Computed values

AsTaCl8 in P2 was studied in PET-OMat-S+D3(BJ) (machine-learned potential), where its frequency of the lowest Γ-point optical mode (negative values denote imaginary frequencies) equals -39.55 1/cm.